Calculations on TiZn2Sn (space group P4/mmm) (start: r²SCAN) with G0W0's levels and their symmetry (from r2SCAN, with HSE06's spin-orbit coupling) yield a G₀W₀ margin of the topological class of 1.69 eV.